Calculated properties

At the ωB97M-V//ωB97X-D3(BJ) level, the gas-phase reaction RuCp2 + Si(NH2)(OSiH3)3 → Ru(NH2)Cp + Si(OSiH3)3(cyclo[CHCHCHCHCH]) (second reactant: a molecular model of an amino group on oxide; surface modeled: silicon oxynitride) (remark: not checked against measurements) shows a reaction enthalpy at 298 K of 337.0 kJ/mol, a Gibbs energy of reaction at 100 °C and 1 bar of 327.0 kJ/mol, a Gibbs energy of reaction at 200 °C and 1 bar of 324.3 kJ/mol, a Gibbs energy of reaction at 300 °C and 1 bar of 321.7 kJ/mol and a Gibbs energy of reaction at 400 °C and 1 bar of 319.0 kJ/mol. According to PW6B95-D3(BJ)//ωB97X-D3(BJ), the protonolysis reaction AlF₃ + CH₃C(O)OH → Al(CH₃C(O)O)F₂ + HF in the gas phase has a reaction enthalpy at 298 K of -52.4 kJ/mol. According to r2SCAN-D4//ωB97X-D3(BJ), the oxidative addition reaction NiCl₂ + SiHCl₃ → NiH(SiCl₃)Cl₂ in the gas phase (remark: the same calculation in ωB97M-V missed its lab check on transition metals' reaction enthalpies; a species has a lower, rearranged form; a species has a lower isomer; a species is a high-lying quintet, not what would really form) has a reaction enthalpy at 298 K of 268.1 kJ/mol. At the PBE0-D3(BJ)//ωB97X-D3(BJ) level, the Ti(CH₂)Cl₃ + HCl abstraction channel of the gas-phase Cl + Ti(CH₃)Cl₃ reaction (remark: the same calculation in ωB97M-V missed its lab check on transition metals' reaction enthalpies) shows a reaction enthalpy at 298 K of -19.9 kJ/mol. At the ωB97M-V//PBE0-D3(BJ) level, the gas-phase reaction CH2CCHNH2 → CHCCHNH + H2 (remark: not checked against measurements) shows a reaction enthalpy at 298 K of 129.6 kJ/mol. According to PW6B95-D3(BJ)//ωB97X-D3(BJ), the gas-phase protolysis Mo((CH3)3CN)2Cl2 + CH3OH → Mo((CH3)3CN)2(CH3O)Cl + HCl (remark: the same calculation in ωB97M-V missed its lab check on transition metals' reaction enthalpies) has a reaction enthalpy at 298 K of 35.8 kJ/mol. According to r2SCAN-D4//ωB97X-D3(BJ), the oxidative addition reaction RhCl(PF₃) + SiHCl₃ → RhH(SiCl₃)Cl(PF₃) in the gas phase (remark: the same calculation in ωB97M-V missed its lab check on transition metals' reaction enthalpies) has a reaction enthalpy at 298 K of -219.8 kJ/mol. According to r2SCAN-D4//ωB97X-D3(BJ), the vapor-phase ligand metathesis of SiBr₄ with TiCl₄ giving SiBr₃Cl and TiBrCl₃ (remark: not checked against measurements) has a reaction enthalpy at 298 K of -6.6 kJ/mol. At the r2SCAN-D4//ωB97X-D3(BJ) level, the protonolysis reaction RuHF₄(g) + H₂(g) → RuH₂F₃(g) + HF(g) (remark: the same calculation in ωB97M-V missed its lab check on transition metals' reaction enthalpies; a species has a lower, rearranged form; a species is a high-lying doublet, not what would really form) shows a reaction enthalpy at 298 K of 129.4 kJ/mol. According to ωB97M-V//ωB97X-D3(BJ), the gas-phase oxidative insertion of Ir(Me-amd)(CO)₂ into HI to form IrH(Me-amd)I(CO)₂ (Me-amd: N,N'-dimethylacetamidinate) (remark: this method missed its lab check on transition metals' reaction enthalpies; the path may end in a higher isomer of the product) has a reaction enthalpy at 298 K of -116.9 kJ/mol, a Gibbs energy of reaction at 100 °C and 1 bar of -54.6 kJ/mol, a Gibbs energy of reaction at 200 °C and 1 bar of -37.8 kJ/mol, a Gibbs energy of reaction at 300 °C and 1 bar of -21.2 kJ/mol and a Gibbs energy of reaction at 400 °C and 1 bar of -4.6 kJ/mol. According to r2SCAN-D4//ωB97X-D3(BJ), the protonolysis reaction SiF₂I₂(g) + HI(g) → SiFI₃(g) + HF(g) has a reaction enthalpy at 298 K of 72.8 kJ/mol. At the ωB97M-V//ωB97X-D3(BJ) level, the gas-phase reaction Hf(MeCp)2(CH3)2 + Si(O)(OSiH3)2 → Hf(OSi(OSiH3)2(cyclo[C(CH3)CHCHCHCH]))(MeCp)(CH3)2 (second reactant: a molecular model of a silanone, which is an Si=O; surface modeled: silica) (remark: not checked against measurements) shows a reaction enthalpy at 298 K of -222.5 kJ/mol, a Gibbs energy of reaction at 100 °C and 1 bar of -156.8 kJ/mol, a Gibbs energy of reaction at 200 °C and 1 bar of -138.0 kJ/mol, a Gibbs energy of reaction at 300 °C and 1 bar of -119.3 kJ/mol and a Gibbs energy of reaction at 400 °C and 1 bar of -100.7 kJ/mol. At the PW6B95-D3(BJ)//ωB97X-D3(BJ) level, the gas-phase addition reaction of MoOCl₃ with HI giving Mo(OH)Cl₃I (remark: not checked against measurements) shows a reaction enthalpy at 298 K of -10.0 kJ/mol. At the PW6B95-D3(BJ)//ωB97X-D3(BJ) level, the gas-phase abstraction Sc(N(CH3)2)3 + CH3 → Sc(CH3NCH2)(N(CH3)2)2 + CH4 (remark: the same calculation in ωB97M-V missed its lab check on transition metals' reaction enthalpies) shows a reaction enthalpy at 298 K of -108.0 kJ/mol. At the ωB97M-V//ωB97X-D3(BJ) level, the gas-phase formation of Co(SiCl₃)Cl and HCl from CoCl₂ and SiHCl₃ by silylation (remark: not checked against measurements; a ground state's spin is unsure) shows a reaction enthalpy at 298 K of 137.7 kJ/mol, a Gibbs energy of reaction at 100 °C and 1 bar of 137.3 kJ/mol, a Gibbs energy of reaction at 200 °C and 1 bar of 137.7 kJ/mol, a Gibbs energy of reaction at 300 °C and 1 bar of 138.1 kJ/mol and a Gibbs energy of reaction at 400 °C and 1 bar of 138.6 kJ/mol. At the ωB97M-V//ωB97X-D3(BJ) level, the gas-phase ligand exchange CuI + AlH(CH3)2 → CuH + Al(CH3)2I (remark: not checked against measurements) shows a reaction enthalpy at 298 K of 3.5 kJ/mol, a Gibbs energy of reaction at 100 °C and 1 bar of 6.8 kJ/mol, a Gibbs energy of reaction at 200 °C and 1 bar of 7.8 kJ/mol, a Gibbs energy of reaction at 300 °C and 1 bar of 8.8 kJ/mol and a Gibbs energy of reaction at 400 °C and 1 bar of 9.7 kJ/mol. At the CCSD(T)//ωB97X-D3(BJ) level, the insertion reaction RuCl₂(CO)₃ + SiCl₂ → Ru(SiCl₃)Cl(CO)₃ in the gas phase (remark: the same calculation in ωB97M-V missed its lab check on transition metals' reaction enthalpies) shows a reaction enthalpy at 298 K of -295.2 kJ/mol. At the r2SCAN-D4//ωB97X-D3(BJ) level, the vapor-phase ligand metathesis of VOCl₃ with SiH₂I₂ giving VOCl₂I and SiH₂ClI (remark: not checked against measurements) shows a reaction enthalpy at 298 K of -12.3 kJ/mol. At the PW6B95-D3(BJ)//ωB97X-D3(BJ) (ωB97X-V for some structures) level, the gas-phase protolysis MoHCp(CO)3 + HCOOH → MoH(HCOO)(CO)3 + CpH (remark: the same calculation in ωB97M-V missed its lab check on transition metals' reaction enthalpies) shows a reaction enthalpy at 298 K of 132.6 kJ/mol. According to r2SCAN-D4//ωB97X-D3(BJ), the gas-phase ligand exchange Cu(iPr-amd) + SiH(CH3)3 → CuH + Si(CH3)3(N(C(CH3)(NCH(CH3)2))(CH(CH3)2)) (iPr-amd: N,N'-diisopropylacetamidinate) (remark: not checked against measurements) has a reaction enthalpy at 298 K of 20.9 kJ/mol. At the PBE0-D3(BJ)//ωB97X-D3(BJ) level, the protonolysis reaction SiH(CH₃)₃(g) + HBr(g) → SiHBr(CH₃)₂(g) + CH₄(g) shows a reaction enthalpy at 298 K of -105.1 kJ/mol. According to PW6B95-D3(BJ)//ωB97X-D3(BJ), the gas-phase oxidative addition RhH(PF3)3 + CH4 → RhH2(CH3)(PF3)3 (remark: the same calculation in ωB97M-V missed its lab check on transition metals' reaction enthalpies) has a reaction enthalpy at 298 K of 61.3 kJ/mol. According to ωB97M-V//ωB97X-D3(BJ), the gas-phase protolysis Rh(CH2CHCHCH2)Cp + CH3SH → Rh(CH2CHCHCH2)(CH3S) + CpH (remark: this method missed its lab check on transition metals' reaction enthalpies) has a reaction enthalpy at 298 K of 128.0 kJ/mol, a Gibbs energy of reaction at 100 °C and 1 bar of 123.6 kJ/mol, a Gibbs energy of reaction at 200 °C and 1 bar of 122.5 kJ/mol, a Gibbs energy of reaction at 300 °C and 1 bar of 121.5 kJ/mol and a Gibbs energy of reaction at 400 °C and 1 bar of 120.6 kJ/mol. At the r2SCAN-D4//ωB97X-D3(BJ) level, the gas-phase abstraction Rh(EtCp)(chd) + H → Rh(cyclo[CH2CHCHCHCHCH])(EtCp) + H2 (chd: 1,3-cyclohexadiene) (remark: the same calculation in ωB97M-V missed its lab check on transition metals' reaction enthalpies) shows a reaction enthalpy at 298 K of -96.6 kJ/mol. According to ωB97M-V//ωB97X-D3(BJ), the insertion reaction MoCl₅ + SiHCl → Mo(SiHCl₂)Cl₄ in the gas phase (remark: this method missed its lab check on transition metals' reaction enthalpies; an atom bridges the metal and another atom in the product) has a reaction enthalpy at 298 K of -254.6 kJ/mol, a Gibbs energy of reaction at 100 °C and 1 bar of -190.0 kJ/mol, a Gibbs energy of reaction at 200 °C and 1 bar of -172.2 kJ/mol, a Gibbs energy of reaction at 300 °C and 1 bar of -154.6 kJ/mol and a Gibbs energy of reaction at 400 °C and 1 bar of -137.0 kJ/mol. At the PBE0-D3(BJ)//ωB97X-D3(BJ) level, the gas-phase addition reaction of OsO₄ with GeH₄ giving OsO₂(GeH₃O)(OH) (remark: not checked against measurements) shows a reaction enthalpy at 298 K of -139.9 kJ/mol. At the PBE0-D3(BJ)//ωB97X-D3(BJ) level, the gas-phase ligand exchange Ni(EtCp)2 + AlCl3 → Ni(EtCp)Cl + Al(EtCp)Cl2 (remark: not checked against measurements) shows a reaction enthalpy at 298 K of 42.8 kJ/mol. According to r2SCAN-D4//ωB97X-D3(BJ), the gas-phase abstraction Co(EtCp)2 + CH3 → Co(cyclo[C(CH2CH2)CHCHCHCH])(EtCp) + CH4 (remark: the same calculation in ωB97M-V missed its lab check on transition metals' reaction enthalpies; a species has a lower, rearranged form) has a reaction enthalpy at 298 K of -19.4 kJ/mol. According to ωB97M-V//ωB97X-D3(BJ), the protonolysis reaction Si(CH₃)₄(g) + PH₃(g) → CH₃Si(CH₃)₂PH₂(g) + CH₄(g) has a reaction enthalpy at 298 K of -18.6 kJ/mol, a Gibbs energy of reaction at 100 °C and 1 bar of -23.1 kJ/mol, a Gibbs energy of reaction at 200 °C and 1 bar of -24.2 kJ/mol, a Gibbs energy of reaction at 300 °C and 1 bar of -25.2 kJ/mol and a Gibbs energy of reaction at 400 °C and 1 bar of -26.3 kJ/mol. At the PBE0-D3(BJ)//ωB97X-D3(BJ) level, the gas-phase protolysis Ni(CH2CHCH2)Cp + CH3SH → Ni(CH2CHCH2)(CH3S) + CpH (remark: the same calculation in ωB97M-V missed its lab check on transition metals' reaction enthalpies) shows a reaction enthalpy at 298 K of 75.1 kJ/mol. According to ωB97M-V//ωB97X-D3(BJ), the protonolysis reaction WOF₄(g) + CH₃SH(g) → WO(CH₃S)F₃(g) + HF(g) (remark: this method missed its lab check on transition metals' reaction enthalpies) has a reaction enthalpy at 298 K of 55.4 kJ/mol, a Gibbs energy of reaction at 100 °C and 1 bar of 59.2 kJ/mol, a Gibbs energy of reaction at 200 °C and 1 bar of 60.3 kJ/mol, a Gibbs energy of reaction at 300 °C and 1 bar of 61.3 kJ/mol and a Gibbs energy of reaction at 400 °C and 1 bar of 62.3 kJ/mol. At the r2SCAN-D4//ωB97X-D3(BJ) level, the gas-phase oxidative addition Rh(C2H4)Cp + SiHCl3 → RhH(SiCl3)(C2H4)Cp (remark: the same calculation in ωB97M-V missed its lab check on transition metals' reaction enthalpies) shows a reaction enthalpy at 298 K of -222.7 kJ/mol.